Simulation summary

BaYF5 in P4/mmm was studied in r²SCAN, where its volume equals 14.1 Å³ per atom.